Formula, Symmetry, Method, Remark, Energy of formation [eV/atom]
monoclinic Zr4N5, "C2/m, #12", DFT-PBEsol, -, -1.75
monoclinic Ru3Pt2Ni, "Cm, #8", SevenNet-l3i5 (machine-learned potential), -, 0.05
Au3Ag4In2, C2/m, r2SCAN+SOC, doubtful: it includes the strain energy of another functional's geometry, -0.12
Cu2HgGeS2Te2, Fmm2, DFT (LDA), doubtful: it includes the strain energy of another functional's geometry, -0.13